{"compound": "zinc-blende indium(III) phosphide (110)", "space_group": "F-43m", "system": "10.4 Å film", "method": "PBE", "remark": "doubtful: it includes the strain energy of another functional's geometry", "surface energy [J m-2]": 0.59, "observed": "surface energy 0.86 J/m² (single crystal, (110) face, indentation bend fracture)"}
{"compound": "alpha-quartz-type carbon dioxide (0001)", "system": "4.6 Å film", "method": "PBE", "ionization energy [eV]": 9.24}
{"compound": "ZnCd2Sb2P4", "space_group": "P-42m", "method": "SevenNet-0 (machine-learned potential)", "highest Gamma-point phonon wavenumber of the calculated cell [cm-1]": 227.7}
{"compound": "lithium orthothiophosphate (100)", "space_group": "I-42m", "system": "11.2 Å film", "method": "LDA", "calculated bandgap energy [eV]": 2.08}
{"compound": "gallium trihydride", "space_group": "Fd-3m", "method": "AM05", "remark": "doubtful: the gap is so narrow that the bands may be crossed or inverted", "calculated bandgap energy [eV]": 0.04}
{"compound": "HfFeSi (010)", "space_group": "Pnma", "system": "7.9 Å film", "method": "PBEsol", "remark": "doubtful", "surface energy [J m-2]": 2.87}
{"compound": "MgFeClI2Br", "system": "2D form", "method": "HSE06", "net spin moment [μB per atom]": 0.67}
{"compound": "NaSn2As2 (11-20)", "space_group": "R-3m", "system": "8.1 Å film", "method": "r²SCAN+SOC", "remark": "doubtful: it includes the strain energy of another functional's geometry", "surface energy [J m-2]": 0.64}
{"compound": "WMoS2Se2", "space_group": "Cm", "system": "sheet, 1 layer", "method": "HSE06@PBE", "electron affinity (EA) [eV]": 3.36}
{"compound": "InGaSc2O6", "space_group": "R3", "method": "PBE", "CBM effective mass [m₀]": 0.38}
{"compound": "Sc2TiSiO7", "space_group": "Cm", "system": "(010) surface, 4.3 Å film", "method": "HSE06", "electron affinity (EA) [eV]": 1.51}
{"compound": "ZrMoSe4", "space_group": "P-6m2", "system": "Zr(Mo)×, 24-atom cell, from the pure elements", "method": "r²SCAN+rVV10", "defect formation enthalpy ΔHf [eV]": -1.70}
{"compound": "ordered PtGe0.125Si0.875", "space_group": "Pm", "system": "As(Si) (site 1 of 5), 7.14% As", "method": "PBEsol", "lattice parameter a [Å]": 5.608, "length of lattice vector b [Å]": 7.295, "lattice constant c [Å]": 5.945, "mean distance between the dopant and its 8 nearest neighbours [Å]": 2.689, "per-atom volume change ΔV/V0 [%]": 0.977}
{"compound": "PbSiGe2", "space_group": "P-4m2", "method": "LDA", "DOS near EF (about ±0.4 eV) [states/eV per atom]": 0.123}
{"compound": "MnFeTi2O6", "space_group": "R3", "system": "Fe(i)×, 40-atom cell", "method": "PBEsol", "remark": "not the ground state", "DOS near EF (about ±0.4 eV) [states/eV per atom]": 0.386, "near-EF spin polarization [%]": -71.06, "M_tot per cell [μ_B]": 38, "largest on-site spin moment [μ_B]": 3.717}
{"compound": "La2Pd2Cd", "space_group": "P4/mbm", "system": "neutral Pd interstitial, 30-atom cell, from the pure elements", "method": "r2SCAN", "remark": "doubtful: it includes the strain energy of another functional's geometry", "defect formation enthalpy ΔHf [eV]": 0.28}
{"compound": "In6P5As", "space_group": "C222", "system": "v(In)× (next to 4 P), 24-atom cell", "method": "LDA", "remark": "doubtful", "M_tot per cell [μ_B]": 0.001, "largest on-site spin moment [μ_B]": 0.001}
{"compound": "distrontium cuprate", "space_group": "Immm", "method": "optB86b-vdW", "DOS near EF (about ±0.2 eV) [states/eV per atom]": 0.117}
{"compound": "Cd2SSe", "space_group": "R-3m", "system": "(11-20) surface, 5.9 Å film", "method": "PBEsol", "surface energy [J m-2]": 0.74}
{"compound": "aluminium phosphide", "space_group": "Imm2", "system": "v(Al)×, under -1% of biaxial strain in the (110) plane, 32-atom cell", "method": "PBE", "remark": "doubtful: the moment doesn't fit the electron count, so bands are partly filled on this k-mesh", "M_tot per cell [μ_B]": 1.889, "largest on-site spin moment [μ_B]": 0.402}
{"compound": "GST124", "system": "2D form", "method": "WC", "remark": "doubtful", "electron affinity (EA) [eV]": 4.33}
{"compound": "HfMoSi", "space_group": "Pnma", "system": "(001) surface, 8.1 Å film", "method": "PBEsol", "electron work function [eV]": 4.37}
{"compound": "CuZn", "space_group": "R-3m", "system": "In(Zn), 1 in 16", "method": "vdW-DF2", "DOS near EF (about ±0.4 eV) [states/eV per atom]": 0.253}
{"compound": "YSc6AlN8", "space_group": "Fm-3m", "method": "PET-MAD-S 1.6 (machine-learned potential)", "bulk modulus B0 [GPa]": 195}